First-principles data

Formula & Symmetry & Case & Method & Total magnetic moment per atom [μB per atom] & experimental value \\
\hline
L10 FeNi & P4/mmm, #123 & at p = 20 GPa & DFT-PBEsol & 1.57 & Fe0.5Ni0.5 (alloy, Fm-3m) at ambient pressure: saturation moment per atom 1.56 μB (single crystal, 300 K, disordered, volume magnetization) \\
TaFePb$_4$O$_8$ & Cmmm, #65 & - & PBE+U & 0.36 & - \\